Simulation summary

According to PBE, hexagonal U2FeP2 [P63/mmc] (species: Fe, start: crystal) has an energy released on reaction with solid Fe of 0.08 eV per Fe atom and a first-step iron uptake by weight of starting material of 28.2 %.
At the r2SCAN level, rhombohedral CoAlO3 [R3c] (species: Fe) shows an energy released on reaction with solid Fe of 1.93 eV per Fe atom and a first-step iron uptake by weight of starting material of 10.4 %.